DFT results

| compound | space group | theory | magnetization M [μ_B/atom] |
|---|---|---|---|
| Li2PbTe2 | P-3m1 | r²SCAN | 0.00 |
| hexagonal CTeY₂ | P6₃/mmc, No. 194 | r²SCAN+rVV10 | 0.00 |
| monoclinic BF₅Mg | C2/c, No. 15 | r²SCAN+rVV10 | 0.00 |
| orthorhombic B₄NbPbTa₃ | Immm, No. 71 | r²SCAN | 0.00 |